a-Al$_{2}$O$_{3}$ on a-InGaZnO$_{4}$, O atom (bonded to 1 H at 0.99 Å, 1 Ga at 1.88 Å and 1 In at 2.23 Å; bonded to the added H; 3.8 Å into the amorphous InGaZnO4 from the interface) at interstitial H (charge +1; 4.7 Å into the amorphous InGaZnO4 from the interface) in a stack by HSE06 (remark: one small model of the interface; includes a wider rearrangement of the stack) -> IAO atomic charge of oxygen in the electronic ground state -0.75 e
SiO$_{2}$-covered Si(111), O atom (bonded to 2 Si at 1.62 to 1.64 Å with an angle of 120°; 1.6 Å from the defect's centre; 4.4 Å into the amorphous SiO2 from the interface) at a Si dangling bond (backed by three O) (charge 0; spin moment 1 μB; 4.8 Å into the amorphous SiO2 from the interface) in a stack by HSE06 (remark: one small model of the interface) -> IAO atomic charge of oxygen in the electronic ground state -0.92 e
a-SiO$_{2}$ on a-InGaZnO$_{4}$, O atom (bonded to 1 Ga at 1.97 Å, 2 Zn at 1.98 to 1.99 Å and 1 In at 2.07 Å; 1.0 Å into the amorphous InGaZnO4 from the interface) in a stack by HSE06 (remark: one small model of the interface) -> IAO atomic charge of oxygen in the electronic ground state -1.04 e
overlayer of Al$_{2}$O$_{3}$ on (001)-oriented GaAs terminated by gallium atoms, O atom (bonded to 3 Al at 1.75 to 1.87 Å; 1.9 Å into the amorphous Al2O3 from the interface) in a stack by HSE06 (remark: one small model of the interface) -> IAO atomic charge of oxygen in the electronic ground state -0.90 e
a-ZrO$_{2}$ on a-SiO$_{2}$, O atom (bonded to 3 Zr at 2.04 to 2.10 Å; 6.1 Å into the amorphous ZrO2 from the interface) in a stack by HSE06 (remark: one small model of the interface) -> IAO atomic charge of oxygen in the electronic ground state -0.78 e
ZrO2/SiO2 on Si(001), O atom (bonded to 2 Si at 1.66 to 1.69 Å and 1 Zr at 2.49 Å; 0.6 Å into the amorphous SiO2 from the SiO2/ZrO2 interface nearest the channel's lower face) in a stack by HSE06 (remark: one small model of the interface) -> IAO atomic charge of oxygen in the electronic ground state -0.92 e
m-phase HfO$_{2}$(001) on an amorphous SiO$_{2}$ layer, O atom (bonded to 1 Si at 1.59 Å and 1 Hf at 2.01 Å with an angle of 146°; 1.3 Å into the amorphous SiO2 from the interface) in a stack by HSE06 (remark: one small model of the interface) -> IAO atomic charge of oxygen in the electronic ground state -0.86 e
a-Al$_{2}$O$_{3}$ on a-SiO$_{2}$, O atom (bonded to 1 Si at 1.60 Å and 1 Al at 1.77 Å with an angle of 131°; 0.5 Å into the amorphous Al2O3 from the interface) in a stack by HSE06 (remark: one small model of the interface) -> IAO atomic charge of oxygen in the electronic ground state -0.93 e
SiO$_{2}$/Si$_{3}$N$_{4}$ interface model 2, O atom (bonded to 2 Si at 1.61 Å with an angle of 152°; 5.7 Å into the amorphous SiO2 from the interface) in a stack by HSE06 (remark: one small model of the interface) -> IAO atomic charge of oxygen in the electronic ground state -0.94 e
Al2O3 on Al0.25Ga0.75N(0001), O atom (bonded to 3 Al at 1.75 to 1.83 Å; 2.4 Å from the defect's centre; 1.3 Å into the amorphous Al2O3 from the interface at the N face (000-1) of Al0.25Ga0.75N) at an O vacancy (charge 0; 2.9 Å into the amorphous Al2O3 from the interface at the N face (000-1) of Al0.25Ga0.75N) in a stack by HSE06 (remark: one small model of the interface; the glass has partly ordered) -> IAO atomic charge of oxygen in the electronic ground state -0.90 e
amorphous La2O3 on amorphous SiO2, O atom (bonded to 4 La at 2.35 to 2.65 Å; 5.6 Å into the amorphous La2O3 from the interface) in a stack by HSE06 (remark: one small model of the interface) -> IAO atomic charge of oxygen in the electronic ground state -0.71 e
orthorhombic-phase (100) Hf$_{0.5}$Zr$_{0.5}$O$_{2}$ on top of a-SiO$_{2}$, O atom (bonded to 2 Hf at 1.97 to 2.64 Å and 1 Zr at 2.03 Å; 2.7 Å from the defect's centre; 3.1 Å into the orthorhombic Hf0.5Zr0.5O2 from the interface) at an O vacancy (charge 0; 5.7 Å into the orthorhombic Hf0.5Zr0.5O2 from the interface) in a stack by HSE06 (remark: one small model of the interface; the alloy is an ordered stand-in) -> IAO atomic charge of oxygen in the electronic ground state -0.76 e
SiO$_{2}$-covered Ge(001), O atom (bonded to 2 Si at 1.60 to 1.61 Å with an angle of 123°; 5.7 Å into the amorphous SiO2 from the interface) in a stack by HSE06 (remark: one small model of the interface) -> IAO atomic charge of oxygen in the electronic ground state -0.91 e
Al$_{2}$O$_{3}$-on-In$_{0.5}$Ga$_{0.5}$As heterostructure with (110) substrate orientation, O atom (bonded to 3 Al at 1.75 to 1.84 Å; 4.0 Å into the amorphous Al2O3 from the interface) in a stack by HSE06 (remark: one small model of the interface; the alloy is an ordered stand-in) -> IAO atomic charge of oxygen in the electronic ground state -0.90 e
amorphous Al2O3 on β-Ga2O3(-201), O atom (bonded to 1 H at 1.07 Å and 3 Ga at 1.92 to 2.09 Å; bonded to the added H; 3.7 Å into the β-Ga2O3 from the interface) at an O vacancy with added H (charge +3; 4.6 Å into the β-Ga2O3 from the interface) in a stack by HSE06 (remark: one small model of the interface; the glass has partly ordered; includes a wider rearrangement of the stack; atoms move off their sites; the passivant doesn't stay bonded at the defect) -> IAO atomic charge of oxygen in the electronic ground state -0.68 e
SiO2 on Si0.5Ge0.5(001) strained to Si, O atom (bonded to 2 Si at 1.60 to 1.64 Å with an angle of 150°; 3.0 Å from the defect's centre; 4.2 Å into the amorphous SiO2 from the interface) at interstitial H (charge -1; 4.5 Å into the amorphous SiO2 from the interface) in a stack by HSE06 (remark: one small model of the interface; the alloy is an ordered stand-in) -> IAO atomic charge of oxygen in the electronic ground state -0.93 e